formula & case & functional & remark & surface stress component parallel to the 5.18 Å lattice vector (positive = tensile) [N/m] & surface stress ⊥ 5.18 Å cell edge (+ tensile, − compressive) [N/m] & magnitude of the surface shear stress along the 5.18 Å cell edge [N/m] \\
\hline
a free-standing (-101) film of 8 cation layers cut from monoclinic (P21/c) HfO2 & with 1 × (O replaced by NH) on each face per 35 Å² cell & r2SCAN+rVV10 & not checked against measurements & -1.86 & 4.81 & 0.01 \\
free-standing (100) slab of tetragonal (P42/nmc) Hf$_{0.5}$Zr$_{0.5}$O$_2$ with 8 cation layers & Miller indices referred to a 3.6 × 3.6 × 5.2 Å cell, alternating Hf and Zr planes, 4 H$_2$O adsorbed per 37 Å² cell on each surface & r2SCAN+rVV10 & not checked against measurements & -0.69 & 2.55 & 0.20 \\